Calculated properties

| formula | space group | theory | remark | ν of the most intense IR absorption [cm^-1] |
|---|---|---|---|---|
| FeO | C2/c | r²SCAN+U | with a line 84% as strong at 269 cm⁻¹ | 372 |